goethite (HFeO2) in Pnma, +3% biaxial strain in the (010) plane, other dimensions held
functional: PBEsol+U
remark: doubtful
me*: 3.07 m₀

LuYAl2O6 in P4/mmm
functional: DFT-PBE
ΔHf: -3.2 eV per atom

Zr3Ta5C8 in R-3m, +0.8% uniaxial strain along [0001]
functional: MACE-MPA-0 (machine-learned potential)
volume per atom: 12 Å^3/atom

AuCu2Sn in Amm2, +0.5% biaxial strain in the (001) plane
functional: DFT-PBE
unit cell dimension a: 4.374 Å
cell parameter along the b axis: 5.977 Å
unit-cell edge length c: 10.14 Å
density ρ: 11.09 g/cc
mean nearest-neighbour (NN) spacing: 2.718 Å
d_min(Sn–first shell): 2.772 Å

cristobalite-type GeO2 in P4_12_12, -0.5% uniaxial strain along [110]
functional: PBE0@PBE
calculated smallest direct gap: 6.079 eV
experimental value: unstrained GeO2 (rutile, P42/mnm): band gap 4.68 eV

TaIrCo2 in P4/mmm
functional: DFT-r2SCAN
unit cell dimension a: 3.732 Å
unit-cell edge length c: 3.698 Å
density ρ: 15.83 g/cc
mean nearest-neighbour (NN) spacing: 2.627 Å

ordered Cd0.5Hg0.5S in R3m, +1% uniaxial strain along [11-20]
functional: DFT-PBE
volume per atom: 27 Å^3/atom

SrBiNO2 in I4/mcm
functional: DFT-PBEsol
remark: doubtful
DOS within ~0.4 eV of EF: 0.342 states/eV per atom

Cs3NbAl2Si3 in P-62m
functional: optB88-vdW
DOS within ~0.2 eV of EF: 0.829 states/eV per atom

Al3B5As8 in Cm
functional: DFT (LDA)
mean radius of the first coordination shell around the arsenic site: 2.080 Å

MoO3, isolated sheet
functional: DFT-PBEsol
me*: 0.57 m₀

HFeSe2 in Cmcm
functional: PET-OMat-S (machine-learned potential)
ΔHf: -0.1 eV per atom

PbSi4C2Ge3 in R3m, +2.4% biaxial strain in the (0001) plane
functional: rev-vdW-DF2
volume per atom: 18 Å^3/atom

ZnSnSb2 in I-42d, at 4 GPa
functional: DFT-r2SCAN
lowest optical-branch frequency at the BZ center (negative for an imaginary mode): 39.62 cm⁻¹

ordered Na0.5Li0.5NiO2 in C2/m, +1% biaxial strain in the (001) plane
functional: PET-OMat-S (machine-learned potential)
strain-induced change in total energy: 1.426 meV/atom
average in-plane stress (tensile positive): 2.383 GPa

Ba2TiSnO6 in P4/mmm, +3% uniaxial strain along [100]
functional: DFT-PBEsol
calculated smallest direct gap: 2.695 eV